Q: What does optB86b-vdW, an upper bound give for Ge2BrCl3 [P21/m, no. 11]?
A: The E_nonpolar − E_polar is 0.0 meV/atom and the polarization switching barrier is 0.0 meV/atom.

Q: What does r²SCAN+D4 give for HfAsI [Pmmn, no. 59]?
A: The electron density-of-states effective mass is 1.74 mₑ, the minimum CB to CB+1 separation ΔE_min around the CBM is 0.00 eV, the effective electron mass mn* in the direction of lowest mass is 0.47 mₑ, the heaviest principal electron mass is 4.35 mₑ, the vertical energy gap from the conduction band edge to the next band up is 0.04 eV and the hole density-of-states effective mass is 0.33 mₑ.

Q: What does r2SCAN give for CuKP [P-6m2, no. 187]?
A: The atomic volume is 22.5 Å³ per atom.

Q: What does r2SCAN give for TaNd3O7 [Cmcm, no. 63] (remark: 4f moments left out)?
A: The magnetic moment per atom is 0.00 Bohr magnetons per atom.

Q: What does r2SCAN give for KCuO2 [Cmcm]?
A: The Debye average elastic wave velocity (vm) is 2.33 km/s, the longitudinal sound velocity along the fastest direction is 8.07 km/s, the speed of the slowest acoustic mode in its slowest direction is 1.69 km/s, the acoustic impedance Z (polycrystal) is 14.7 MRayl and the Cahill–Watson–Pohl κL,min at T = 300 K is 0.73 W/(m·K).

Task: estimate the r²SCAN+rVV10 result for Bi2Pb5Hg [Pmm2, no. 25].
Answer: atomic volume 30.5 Å³ per atom

Q: What does Boltzmann equation in r²SCAN give for BiAuAs6P8 [Pnma, no. 62] (temperature: 300)?
A: The r2SCAN average phonon linewidth-to-frequency ratio at 300 K is 3.5 %.

Q: What does r²SCAN+rVV10 give for CdPb2O2Cl2 [C2/m, no. 12]?
A: The electron density-of-states effective mass is 0.87 mₑ, the effective electron mass mn* in the direction of lowest mass is 0.38 mₑ, the heaviest principal electron mass is 1.18 mₑ, the vertical energy gap from the conduction band edge to the next band up is 0.83 eV, the hole density-of-states effective mass is 1.54 mₑ and the minimum eigenvalue of the hole effective-mass tensor is 1.24 mₑ.

Q: What does r²SCAN+rVV10 give for Sr4GeS5 [P21/m, no. 11]?
A: The atomic volume is 27.6 Å³ per atom.

Task: estimate the r²SCAN, for the best-conducting or the mean polarisation result for AlPt3Mg2Ge3 [I-4m2, no. 119].
Answer: energy of the first plasmon for the polarisation of highest conductivity or averaged over polarisations 16.82 eV

In the lab, Ga2HgSe4 (I-4) shows a density of 6.18 g/cm³ (defect chalcopyrite).
Task: estimate the r²SCAN+rVV10 result for defect chalcopyrite Ga2HgSe4.
Answer: ρ 6.10 g/cm^3, signed distance to the hull of all other phases (positive above) -28 meV/atom and E_coh per atom 3.11 eV per atom

Task: estimate the PET-MAD, harmonic (on a structure that the potential relaxed and DFT didn't) result for AuICl2 [C2221, no. 20].
Answer: lowest Γ-point optical phonon frequency from a machine-learned potential (negative if imaginary) 13 cm^-1, highest zone-centre mode wavenumber from an ML force field neglecting LO/TO splitting 342 cm^-1, lowest vibrational wavenumber among modes that double the unit cell (machine-learned force field, negative when imaginary) -14 cm^-1, largest imaginary phonon frequency from a machine-learning potential (given as negative, 0 if none) -14 cm^-1 and highest phonon frequency from a machine-learned interatomic potential 344 cm^-1